First-principles data

When GdAu (space group Cmcm) is calculated with r2SCAN meta-GGA, the shear modulus is 23 GPa and the Young's modulus is 64 GPa.

When SrMg<sub>2</sub>Zn<sub>3</sub> (space group Cmmm) is calculated with r2SCAN meta-GGA, the shear modulus is 33 GPa and the Young's modulus is 80 GPa.

We ran r2SCAN+rVV10 on AgMg<sub>2</sub>AlS<sub>4</sub> (space group Pmn2<sub>1</sub>) and found that its shear modulus is 20 GPa and its Young's modulus is 55 GPa.

When Sc2Ti2N3 (space group C2/m) is calculated with r2SCAN meta-GGA, the shear modulus is 138 GPa and the Young's modulus is 332 GPa.

When Ni3Ti-type HfPt<sub>3</sub> is calculated with r2SCAN meta-GGA, the shear modulus is 114 GPa and the Young's modulus is 296 GPa.

When ZnCrO<sub>4</sub> (zinc chromate(VI)) (space group Cmcm) is calculated with r2SCAN meta-GGA, the shear modulus is 43 GPa and the Young's modulus is 109 GPa.

We ran r2SCAN+rVV10 on Hg<sub>2</sub>InBi<sub>5</sub> (space group Cm) and found that its shear modulus is 8 GPa and its Young's modulus is 21 GPa.

When BaSe<sub>2</sub>S (space group P-42<sub>1</sub>m) is calculated with r2SCAN+rVV10, the shear modulus is 22 GPa and the Young's modulus is 54 GPa.